Computed values

According to HSE06 hybrid DFT, the (010) CdCu2GeSeTe3 surface (space group Cm) (12.8 Å thick film) has a calculated band gap of 1.18 eV.

At the r2SCAN meta-GGA level, Nb3As2P (space group Imm2) shows a density of states within about 0.4 eV of the Fermi level of 0.249 states/eV per atom.

At the HSE06+D3(BJ) level, Cl substituting for S (next to 3 Nb) in NbPtS4 (space group P-3m1) (1 in 16) shows a substitution energy of -0.63 eV.

At the r2SCAN+SOC level, the (100) Au2GaLa2 surface (space group P4/mbm) (15.7 Å thick film) shows a density of states within about 0.2 eV of the Fermi level of 0.766 states/eV per atom.

According to DFT (PBEsol), Mg2Sc3Ni2 (space group Cmmm) has a lattice constant a of 3.661 Å, a lattice constant b of 21.56 Å, a lattice constant c of 3.373 Å, a density of 3.753 g/cm³, a mean distance to the nearest neighbour of 2.646 Å and a shortest distance between two atoms of 2.351 Å.

At the N12-SX level, the neutral Te vacancy (site 2 of 2) in a sheet of Mo2SSeTe2 (calculated in a cell of 36 atoms) (remark: doubtful) shows an electron affinity of 3.95 eV.

According to PET-OMat-S (machine-learned potential), the (110) Ir3MgNb2 surface (space group P4/mmm) (8.3 Å thick film) has a surface energy of 2.24 J/m2.

According to SOGGA, a Sn-on-In substitution (site 4 of 4) in In4SSe3 (space group Pmm2) (substituted fraction x = 1/16) (remark: doubtful: the moment doesn't fit the electron count, so bands are partly filled on this k-mesh) has a calculated gap between filled and empty levels of 0.000 eV.